DFT results

crystal, space group, method, mean electron effective mass [m_e]
Ga2SeSTe, "Cc, #9", LAK, 0.43